First-principles data

Formula	System	Method	Remark	net Ir loading per cycle at T = 300 °C [atoms/nm²]	net Ir loading per cycle at T = 400 °C [atoms/nm²]
Ir thermal ALD on Ir(111) with Ir(C2H4)2(acac) as precursor and (CH3)2NNH2 as co-reactant	doses: 10 Pa for 2 s then 100 Pa for 10 s, with 5 s purges, acac: acetylacetonate	a mean-field microkinetic model on r²SCAN+rVV10//rev-vdW-DF2 (worse than guessing on published processes)	this model missed its lab check; the model has no sink for the precursor's carbon, so any that stays limits growth; self-limited growth, with solid C favoured	2.1	2.6